Calculated properties

r²SCAN+rVV10 predicts that the reaction O-SiMe2(NMe2)* + H2 → O-SiHMe2* + HNMe2 (co-reactant's ligand exchange; following O-H* + SiMe2(NMe2)2 → O-SiMe2(NMe2)* + HNMe2; the grafted Si is bonded to one O of the surface) on hydroxylated α-cristobalite SiO2(101) with 4.9 single silanols per nm² (1.63 nm² surface cell) has a d(H–N) at the TS (bond formed) of 1.23 Å, a d(Si–H) at the TS (bond formed) of 1.89 Å, a d(H–H) at the TS (bond cleaved) of 1.11 Å, a transition-state interatomic distance of the Si–N bond broken in the reaction of 1.88 Å and a νi(TS), lower bound of 1226 1/cm.